First-principles data

Compound & Space group & Case & Theory & Remark & Result \\
\hline
In$_3$GaAs$_2$Sb$_2$ & Pmm2 & - & N12 & - & K$_0$ 48 GPa \\
SrAu$_2$GeO$_4$ & I222 & - & revPBE0 & - & theoretical bandgap energy 2.1 eV \\
CaY$_2$ZrO$_6$ & R3 & shear strain of +4.5% between the [0001] and [11$\bar{2}$0] directions & r2SCAN meta-GGA & doubtful & hole effective mass (harmonic mean over directions) 2.881 m_0 \\
Mg$_2$CdZnO$_4$ & P3m1 & +2.4% isotropic strain within the (0001) plane & r2SCAN meta-GGA & - & volume 13 Å3/atom \\